DFT results

Crystal, Space group, Method, Formation enthalpy [eV atom⁻¹]
Cd₂S₄SeZn₃, "I4̄m2, #119", DFT-PBEsol, -0.71